{"compound": "Fe2PtNi", "space_group": "Pmmm", "system": "(110) surface, 6.4 Å film", "method": "DFT-PBE", "density of states within about 0.2 eV of the Fermi energy [states/eV per atom]": 0.915, "spin polarization near the Fermi level [%]": -61.87, "largest local spin magnetic moment μ_spin [μ_B]": 2.929}
{"compound": "Li3Ga2", "space_group": "R-3m", "system": "(0001) surface plane, 9.2-Å-thick slab", "method": "DFT-PBEsol", "density of states within about 0.2 eV of the Fermi energy [states/eV per atom]": 0.467}
{"compound": "Ca2Au2Pb", "space_group": "P4/mbm", "system": "(100) surface plane, 4.0-Å-thick slab", "method": "DFT-r2SCAN", "remark": "doubtful", "density of states within about 0.2 eV of the Fermi energy [states/eV per atom]": 0.508}
{"compound": "CoNiAl2", "space_group": "P4/mmm", "system": "(110) surface, 8.2 Å film", "method": "DFT-PBEsol", "density of states within about 0.2 eV of the Fermi energy [states/eV per atom]": 0.566, "spin polarization near the Fermi level [%]": 4.88, "largest local spin magnetic moment μ_spin [μ_B]": 0.220}
{"compound": "MoFePt2", "space_group": "P4/mmm", "system": "(110) surface, 5.7 Å film", "method": "DFT-PBEsol", "density of states within about 0.2 eV of the Fermi energy [states/eV per atom]": 0.972, "largest local spin magnetic moment μ_spin [μ_B]": 3.062}
{"compound": "Ag2CuAl2", "system": "slab model of the (001) surface, t_film ≈ 9 Å, surface ∥ parent {110}_tet", "method": "optB88-vdW", "density of states within about 0.2 eV of the Fermi energy [states/eV per atom]": 0.304}
{"compound": "ZrB12", "space_group": "Fm-3m", "system": "(001) surface plane, 3.7-Å-thick slab", "method": "DFT-PBE", "density of states within about 0.2 eV of the Fermi energy [states/eV per atom]": 0.497}
{"compound": "monoclinic CoGe", "system": "(100) surface plane, 11.3-Å-thick slab", "method": "DFT (LDA)", "density of states within about 0.2 eV of the Fermi energy [states/eV per atom]": 0.699}
{"compound": "CaPd2As2", "system": "slab model of the (100) surface, roughly 9 angstroms thick, using the ordered phase's crystallographic axes, outermost arsenic atoms replaced by silicon", "method": "WC", "remark": "doubtful", "density of states within about 0.2 eV of the Fermi energy [states/eV per atom]": 0.588}
{"compound": "MnFeB8", "space_group": "P2/m", "system": "(110) surface plane, 5.0-Å-thick slab", "method": "DFT-r2SCAN", "density of states within about 0.2 eV of the Fermi energy [states/eV per atom]": 0.142, "spin polarization near the Fermi level [%]": 3.41, "largest local spin magnetic moment μ_spin [μ_B]": 0.880}
{"compound": "TiVSi4", "space_group": "Amm2", "system": "(010) surface plane, 5.2-Å-thick slab", "method": "BLYP", "density of states within about 0.2 eV of the Fermi energy [states/eV per atom]": 0.751}
{"compound": "FeSi2", "space_group": "Fm-3m", "system": "(111) surface plane, 15.6-Å-thick slab", "method": "DFT-PBE", "density of states within about 0.2 eV of the Fermi energy [states/eV per atom]": 0.872, "largest local spin magnetic moment μ_spin [μ_B]": 0.019}
{"compound": "1T-TiSe2", "system": "freestanding sheet, 3-layer", "method": "rev-vdW-DF2", "density of states within about 0.2 eV of the Fermi energy [states/eV per atom]": 0.271}
{"compound": "AuCu2Sn3", "space_group": "C2/m", "system": "(110) surface plane, 12.4-Å-thick slab", "method": "DFT (LDA)", "density of states within about 0.2 eV of the Fermi energy [states/eV per atom]": 0.420}
{"compound": "ordered Mg0.75Cd0.25", "system": "slab model of the (10-11) surface, ~7 Å thick", "method": "DFT-PBEsol", "remark": "doubtful: the k-mesh, or the interpolation on it, may be too coarse", "density of states within about 0.2 eV of the Fermi energy [states/eV per atom]": 0.429}
{"compound": "ordered Hf0.5Ti0.5SSe", "space_group": "Pm", "system": "freestanding sheet, number of layers: 1", "method": "PBE+D3(BJ)", "remark": "doubtful", "density of states within about 0.2 eV of the Fermi energy [states/eV per atom]": 0.122}